Calculated properties

amorphous multicomponent oxide with In, Ga and Zn cations in a mole ratio of 2:3:1, O atom (neighbours Ga at 1.83 Å (which has 5 O), Ga at 1.93 Å (5 O), In at 2.15 Å (5 O); 1.93 Å from the defect) at an O vacancy holding one H (charge -1; as H on metal; the missing O was bonded to 1 In and 2 Ga; nearest metals Ga at 1.6 Å, Ga at 2.2 Å, In at 2.5 Å, Ga at 2.7 Å and Ga at 3.5 Å) by LAK ΔSCF on r2SCAN geometries (remark: not checked against measurements; a learned potential made the glass; it may ionize in a larger cell; metals trap two of the electrons, and in HSE06 such forms are almost never as stable as charge +1; without the cell's charged background, about 0.2 eV higher per unit of positive charge) => E_B(O 1s) − ⟨E_B(O 1s, defect-free film)⟩ -0.71 eV
bare Mo(110) surface, O atom (bonded to C and Hf, and to Mo of the surface; one of 3 alike) of intact adsorbed Hf(OMe)4, adsorbed at a surface density of 0.89 × 10¹⁴ per cm² by PBEsol ΔSCF on r2SCAN+rVV10 geometries (remark: not checked against measurements) => core-level O 1s binding-energy shift (relative to O bonded to C and Hf in gaseous Hf(OMe)4, after adding the adsorbate-free surface's work function) -0.57 eV
alpha-Al2O3 [R-3c], interstitial Ni, charge 0, atom: O with 1 Ni at 1.84 Å and 3 Al at 1.84 to 1.91 Å, 1.8 Å from the defect by PBEsol ΔSCF on r2SCAN geometries (remark: such values missed their lab check) => ΔBE(O 1s) vs. defect-free bulk -0.30 eV
SiO2/Si(001) (model 2), O atom (bonded to 2 Si at 1.64 to 1.71 Å with an angle of 134°; 2.8 Å from the defect's centre; 2.1 Å into the Si from the interface) at a regular Si-Si bond with added H (charge +1; 1.9 Å into the Si from the interface) in a stack by HSE06 ΔSCF (remark: atoms' shifts narrowly missed their lab check; one small model of the interface; includes this model's interface dipole) => ΔBE(O 1s) vs. the interior mean of defect-free amorphous SiO2 -0.71 eV
amorphous In-Ga oxide (In:Ga = 1:5), O atom (neighbours Ga at 1.87 Å (which has 4 O), Ga at 1.93 Å (4 O), Ga at 2.01 Å (4 O); 1.69 Å from the defect) at an O vacancy (charge +2; the missing O was bonded to 3 Ga; nearest metals Ga at 1.7 Å, Ga at 2.1 Å, Ga at 2.2 Å, Ga at 2.4 Å and Ga at 3.2 Å) by LAK ΔSCF on r2SCAN geometries (remark: not checked against measurements; a learned potential made the glass; without the cell's charged background, about 0.2 eV higher per unit of positive charge) => E_B(O 1s) − ⟨E_B(O 1s, defect-free film)⟩ 1.00 eV
a-HfO2 with OH coverage of 6.7 nm⁻², O atom (bonded to C, and to Hf of the surface) of intact adsorbed benzaldehyde, adsorbed at a surface density of 0.84 × 10¹⁴ per cm² by PBEsol ΔSCF on r2SCAN+rVV10 geometries (remark: not checked against measurements; one small patch, and a learned potential made the glass) => core-level O 1s binding-energy shift (relative to O bonded to C in gaseous benzaldehyde) -0.40 eV
amorphous InGaZnO4 of low density (4.75 g/cm³), O atom (of those within 4 Å) whose 1s level changes most at an O vacancy holding two H (charge 0) by LAK ΔSCF on r2SCAN geometries (remark: not checked against measurements; a learned potential made the glass) => O 1s core-level shift (CLS) averaged over 8 sites and referenced to the mean O binding energy in the defect-free film -0.06 eV, O 1s core-level binding energy shift relative to the O average in the defect-free film (minimum over 8 sites) -0.58 eV, shift in O 1s core-electron binding energy (ΔCEBE) from the O average of the film without defects, maximum of 8 sites 0.60 eV, 1σ of the O 1s CLS (N = 8 sites) 0.36 eV
amorphous HfO2 on amorphous SiO2, O atom (bonded to 2 Si at 1.63 Å with an angle of 129°; 6.0 Å into the amorphous SiO2 from the interface) in a stack by r2SCAN ΔSCF on HSE06 geometries (remark: atoms' shifts narrowly missed their lab check; one small model of the interface; includes this model's interface dipole) => O 1s binding energy shift relative to the average inside the amorphous HfO2 1.73 eV
bare Co(0001) surface, O atom (bonded to 3 Co of the surface) of adsorbed atomic O, adsorbed at a surface density of 1.19 × 10¹⁴ per cm² by r2SCAN ΔSCF on r2SCAN+rVV10 geometries (remark: not checked against measurements) => O 1s binding energy shift relative to O bonded to 2 H in gas-phase H2O, with the work function of the adsorbate-free surface added -5.68 eV, initial-state component of the O 1s XPS chemical shift with respect to O coordinated by 2 H in gaseous H2O, after addition of the adsorbate-free substrate's work function 0.73 eV, O 1s binding-energy shift due to final-state effects, relative to oxygen bonded to 2 hydrogen atoms in gaseous H2O, after adding the work function of the surface without adsorbates -6.41 eV
amorphous ZrO2 on an amorphous Al2O3 substrate, O atom (bonded to 1 Al at 1.84 Å and 3 Zr at 2.06 to 2.65 Å; 2.4 Å from the defect's centre; 0.6 Å into the amorphous ZrO2 from the interface) at an O vacancy (charge 0; 1.7 Å into the amorphous ZrO2 from the interface) in a stack by r2SCAN ΔSCF on HSE06 geometries (remark: atoms' shifts narrowly missed their lab check; one small model of the interface) => E_B(O 1s, with defect) − E_B(O 1s, same atom without defect) -0.08 eV
amorphous multicomponent oxide with In, Ga and Zn cations in a mole ratio of 1:2:1, O atom (neighbours Ga at 1.93 Å (which has 4 O), Ga at 2.02 Å (4 O), Zn at 2.07 Å (5 O), In at 2.30 Å (5 O); 2.9 Å from the defect) at an O vacancy (charge +2; the missing O was bonded to 2 Ga and 1 Zn; nearest metals Zn at 2.2 Å, Ga at 2.3 Å, Ga at 2.6 Å, Zn at 3.3 Å and Zn at 3.5 Å) by HSE06 ΔSCF on r2SCAN geometries (remark: not checked against measurements; a learned potential made the glass; without the cell's charged background, about 0.2 eV higher per unit of positive charge) => E_B(O 1s) − ⟨E_B(O 1s, defect-free film)⟩ 0.71 eV
0.25 ML O(hcp)/Ru(0001)-(2×2), O atom (bonded to H and C, and to Ru of the surface; donating an H bond to O) of intact adsorbed BuOH, adsorbed at a surface density of 0.99 × 10¹⁴ per cm² by PBEsol ΔSCF on r2SCAN+rVV10 geometries (remark: not checked against measurements) => core-level O 1s binding-energy shift (relative to O bonded to H and C in gaseous BuOH, after adding the adsorbate-free surface's work function) -0.53 eV
amorphous In-Ga-Zn oxide (In:Ga:Zn = 2:1:2), O atom (neighbours Ga at 1.84 Å (which has 5 O), Zn at 1.91 Å (4 O), In at 2.13 Å (5 O); 2.62 Å from the defect) at interstitial H (charge -1; as H on metal; nearest metals Zn at 1.8 Å, In at 1.9 Å, Zn at 2.4 Å, In at 3.3 Å and Zn at 3.4 Å) by LAK ΔSCF on r2SCAN geometries (remark: not checked against measurements; a learned potential made the glass; usually not the lowest form at this charge; without the cell's charged background, about 0.2 eV higher per unit of positive charge) => E_B(O 1s) − ⟨E_B(O 1s, defect-free film)⟩ -0.72 eV
Al2O3 on cation-terminated In0.5Ga0.5As(001), O atom (bonded to 2 Al at 1.73 to 1.83 Å with an angle of 131°; 4.6 Å from the defect's centre; 2.7 Å into the amorphous Al2O3 from the interface) at an As vacancy (charge +3; 1.9 Å into the In0.5Ga0.5As from the interface) in a stack by PBEsol ΔSCF on HSE06 geometries (remark: atoms' shifts narrowly missed their lab check; one small model of the interface; the alloy is an ordered stand-in; includes a wider rearrangement of the stack; a bond of the stack has broken; not converged with the cell's size) => E_B(O 1s, with defect) − E_B(O 1s, same atom without defect) 0.54 eV, O 1s chemical shift due to initial-state effects, relative to the same atom in the defect-free system 0.53 eV
amorphous In-Ga-Zn oxide (In:Ga:Zn = 1:3:2), random atom, defect-free by r2SCAN ΔSCF (remark: not checked against measurements; a learned potential made the glass) => avg. ΔBE(O 1s) (4 sites bonded to 1 In + 1 Ga + 1 Zn, vs. mean O BE of the defect-free film) -0.36 eV, Zn 2p core-level shift (CLS) averaged over 12 sites and referenced to the mean Zn binding energy in the defect-free film -0.10 eV, Zn 2p core-level binding energy shift relative to the Zn average in the defect-free film (minimum over 12 sites) -0.44 eV, shift in Zn 2p core-electron binding energy (ΔCEBE) from the Zn average of the film without defects, maximum of 12 sites 0.35 eV, 1σ of the Zn 2p CLS (N = 12 sites) 0.21 eV, average Zn 2p chemical shift for zinc bonded to 4 O (5 sites, relative to the mean zinc binding energy in the defect-free film) -0.15 eV
amorphous indium zinc oxide with an atomic In:Zn ratio of 1:2, O atom (of a hydroxyl; neighbours Zn at 1.99 Å (which has 4 O), Zn at 2.13 Å (4 O), In at 2.29 Å (6 O); H at 0.989 Å; 0.99 Å from the defect) at interstitial H (charge +1; as a hydroxyl; nearest metals Zn at 2.5 Å, Zn at 2.5 Å, In at 2.7 Å, In at 2.9 Å and Zn at 3.1 Å) by HSE06 ΔSCF on r2SCAN geometries (remark: a learned potential made the glass; includes a lasting rearrangement of the glass; without the cell's charged background, about 0.2 eV higher per unit of positive charge) => E_B(O 1s) − ⟨E_B(O 1s, defect-free film)⟩ 1.89 eV
hexagonal lanthanum oxide, substitutional Ge on the La site, charge -1, atom: O with 1 Ge at 1.91 Å and 3 La at 2.48 to 2.62 Å, 1.9 Å from the defect by PBEsol ΔSCF on r2SCAN geometries (remark: such values missed their lab check) => ΔE_B(O 1s) relative to the same site in the perfect lattice 0.29 eV, O 1s core-level binding energy shift relative to the average over O sites in the perfect crystal 0.42 eV
Si2N2O (disilicon dinitride oxide) [Cmc2_1, no. 36], substitutional F on the O site, charge +1, atom: O with 2 Si at 1.62 Å, 3.3 Å from the defect by PBEsol ΔSCF on r2SCAN geometries (remark: such values missed their lab check) => ΔBE(O 1s) vs. defect-free bulk 0.67 eV
amorphous Al2O3 on an amorphous InGaZn4O7 substrate, O atom (bonded to 1 Si at 1.68 Å, 1 Ga at 1.90 Å and 1 Zn at 2.07 Å; bonded to the added Si; 3.7 Å into the amorphous InGaZn4O7 from the interface) at Si on Zn's site with added H (charge +3; 2.3 Å into the amorphous InGaZn4O7 from the interface) in a stack by r2SCAN ΔSCF on HSE06 geometries (remark: atoms' shifts narrowly missed their lab check; one small model of the interface; includes a wider rearrangement of the stack) => E_B(O 1s, with defect) − E_B(O 1s, same atom without defect) 2.18 eV
bare Ir(111) surface, O atom (bonded to C; O-C 1.14 Å; one of 3 alike) of intact adsorbed Mo(CO)6, adsorbed at a surface density of 0.98 × 10¹⁴ per cm² by PBEsol ΔSCF on r2SCAN+rVV10 geometries (remark: not checked against measurements; at best metastable, as a reacted form is lower; a charge-transfer final state, so the main line may lie higher) => shift in oxygen 1s binding energy, referred to the vacuum level by adding the adsorbate-free surface's work function, from that of oxygen bonded to carbon in molybdenum hexacarbonyl vapor -1.94 eV
amorphous multicomponent oxide with In, Ga and Zn cations in a mole ratio of 3:2:1, O atom (of a hydroxyl; neighbours Ga at 1.85 Å (which has 4 O), Zn at 2.18 Å (5 O); H at 0.972 Å; 0.97 Å from the defect) at interstitial H (charge +1; as a hydroxyl; nearest metals Ga at 2.4 Å, Zn at 2.5 Å, Ga at 3.1 Å, In at 3.2 Å and Zn at 3.7 Å) by r2SCAN ΔSCF (remark: a learned potential made the glass; without the cell's charged background, about 0.2 eV higher per unit of positive charge) => E_B(O 1s) − ⟨E_B(O 1s, defect-free film)⟩ 1.94 eV
amorphous multicomponent oxide with In, Ga and Zn cations in a mole ratio of 2:1:3, O atom (of a hydroxyl; neighbours In at 2.12 Å (which has 5 O), Zn at 2.24 Å (5 O), In at 2.28 Å (6 O); H at 1.009 Å; 1.01 Å from the defect) at interstitial H (charge +1; as a hydroxyl; nearest metals Zn at 2.5 Å, In at 2.7 Å, In at 2.7 Å, In at 2.7 Å and Zn at 2.9 Å) by r2SCAN ΔSCF (remark: a learned potential made the glass; includes a lasting rearrangement of the glass; without the cell's charged background, about 0.2 eV higher per unit of positive charge) => E_B(O 1s) − ⟨E_B(O 1s, defect-free film)⟩ 1.15 eV
a-SiO2 with OH coverage of 4.1 nm⁻², O atom (bonded to O and Si of the surface) of adsorbed atomic O, adsorbed at a surface density of 0.69 × 10¹⁴ per cm² by r2SCAN ΔSCF on r2SCAN+rVV10 geometries (remark: not checked against measurements; one small patch, and a learned potential made the glass; the surface is metastable, as it has a lower form; a bond of the surface opens; less sure, as electrons probably drifted into a level that the hole pulls down) => O 1s CLS relative to O coordinated to 2 H in an isolated H2O molecule -0.56 eV, O 1s BE shift due to final-state effects, referenced to O with 2 bonded H neighbors in H2O vapor -3.05 eV
HfO2/SiO2 on Si(001) (model 2), O atom (bonded to 1 Si at 1.62 Å and 2 Hf at 2.18 to 2.31 Å; 0.1 Å into the amorphous SiO2 from the SiO2/HfO2 interface nearest the channel's lower face) in a stack by HSE06 ΔSCF (remark: atoms' shifts narrowly missed their lab check; one small model of the interface) => O 1s XPS chemical shift referenced to the mean line in the interior of the amorphous SiO2 above the channel -0.77 eV
amorphous multicomponent oxide with In, Ga and Zn cations in a mole ratio of 1:4:1, O atom (of a hydroxyl; neighbours Ga at 1.85 Å (which has 4 O), In at 2.22 Å (6 O); H at 0.969 Å; 0.97 Å from the defect) at interstitial H (charge +1; as a hydroxyl; nearest metals Ga at 2.5 Å, In at 2.7 Å, Ga at 2.8 Å, In at 3.1 Å and Ga at 3.2 Å) by LAK ΔSCF on r2SCAN geometries (remark: a learned potential made the glass; without the cell's charged background, about 0.2 eV higher per unit of positive charge) => E_B(O 1s) − ⟨E_B(O 1s, defect-free film)⟩ 1.73 eV
amorphous gallium zinc oxide with an atomic Ga:Zn ratio of 1:2, O atom (of a hydroxyl; neighbours Zn at 1.98 Å (which has 3 O), Zn at 2.05 Å (5 O), Ga at 2.26 Å (4 O); H at 1.033 Å; 1.03 Å from the defect) at interstitial H (charge -1; as a hydroxyl; nearest metals Zn at 2.3 Å, Zn at 2.4 Å, Ga at 2.6 Å, Ga at 2.6 Å and Ga at 2.9 Å) by HSE06 ΔSCF on r2SCAN geometries (remark: a learned potential made the glass; metals trap two of the electrons, and in HSE06 such forms are almost never as stable as charge +1; without the cell's charged background, about 0.2 eV higher per unit of positive charge) => E_B(O 1s) − ⟨E_B(O 1s, defect-free film)⟩ -0.01 eV
amorphous In-Ga-Zn oxide (In:Ga:Zn = 1:1:4), O atom (of a hydroxyl; neighbours Zn at 1.96 Å (which has 4 O), Zn at 2.01 Å (4 O), In at 2.36 Å (5 O); H at 0.980 Å; 0.98 Å from the defect) at interstitial H (charge +1; as a hydroxyl; nearest metals Zn at 2.3 Å, Zn at 2.4 Å, Zn at 2.5 Å, Zn at 2.6 Å and In at 2.7 Å) by HSE06 ΔSCF on r2SCAN geometries (remark: a learned potential made the glass; without the cell's charged background, about 0.2 eV higher per unit of positive charge) => E_B(O 1s) − ⟨E_B(O 1s, defect-free film)⟩ 1.99 eV
SiO2 on 4H-SiC(0001) and (000-1), O atom (bonded to 2 Si at 1.62 Å with an angle of 166°; 2.3 Å from the defect's centre; 1.8 Å into the amorphous SiO2 from the interface at the C face (000-1) of 4H-SiC) at interstitial H (charge 0; spin moment 1 μB; 0.3 Å into the amorphous SiO2 from the interface at the C face (000-1) of 4H-SiC) in a stack by r2SCAN ΔSCF on HSE06 geometries (remark: atoms' shifts narrowly missed their lab check; one small model of the interface; the mean of any spin-split line) => ΔBE(O 1s) vs. the interior mean of defect-free amorphous SiO2 -0.36 eV
bare W(110) surface, O atom (bonded to 3 W of the surface; one of 2 alike) of reacted O2 (split into 2 × O (on W)), adsorbed at a surface density of 0.88 × 10¹⁴ per cm² by r2SCAN ΔSCF on r2SCAN+rVV10 geometries (remark: not checked against measurements; other products may be lower) => O 1s binding energy shift relative to O bonded to 2 H in gas-phase H2O, with the work function of the adsorbate-free surface added -4.48 eV, initial-state component of the O 1s XPS chemical shift with respect to O coordinated by 2 H in gaseous H2O, after addition of the adsorbate-free substrate's work function 1.42 eV, O 1s binding-energy shift due to final-state effects, relative to oxygen bonded to 2 hydrogen atoms in gaseous H2O, after adding the work function of the surface without adsorbates -5.90 eV
amorphous Al2O3 on amorphous In3GaZn2O8, O atom (bonded to 1 H at 0.98 Å, 1 Al at 2.01 Å and 1 In at 2.12 Å; bonded to the added H; 0.7 Å into the amorphous In3GaZn2O8 from the interface) at an O vacancy with added 2 H (charge +2; 2.0 Å into the amorphous In3GaZn2O8 from the interface) in a stack by r2SCAN ΔSCF on HSE06 geometries (remark: atoms' shifts narrowly missed their lab check; one small model of the interface; includes a wider rearrangement of the stack; the passivant doesn't stay bonded at the defect) => ΔBE(O 1s) vs. the interior mean of defect-free amorphous In3GaZn2O8 1.53 eV
wurtzite aluminum nitride [P6_3mc, no. 186], interstitial O atom, charge 0, atom: O with 1 N at 1.47 Å and 2 Al at 1.73 to 1.83 Å, part of the defect by PBEsol ΔSCF on r2SCAN geometries (remark: such values missed their lab check) => O 1s XPS chemical shift vs. O on the N site (q = +1) -1.09 eV
monoclinic ZrO2 [P21/c], interstitial H, charge +1, atom: O with 1 H at 0.98 Å, 3 Zr at 2.21 to 2.30 Å and 1 O at 2.61 Å, 1.0 Å from the defect by r2SCAN ΔSCF (remark: such values missed their lab check; r2SCAN's shift here is over 25% off that measured for like bonds) => ΔE_B(O 1s) relative to the same site in the perfect lattice 2.41 eV, O 1s core-level binding energy shift relative to the average over O sites in the perfect crystal 2.19 eV, initial-state contribution to the O 1s core-level shift relative to the same site in the perfect crystal 1.63 eV, final-state contribution to the O 1s core-level shift relative to the same site in the perfect crystal 0.78 eV